Within SevenNet-l3i5 (machine-learned potential), TaCaBa2O6 [C2/m] (remark: without LO-TO splitting) is found to have a highest optical phonon frequency at Γ of 726 cm-1.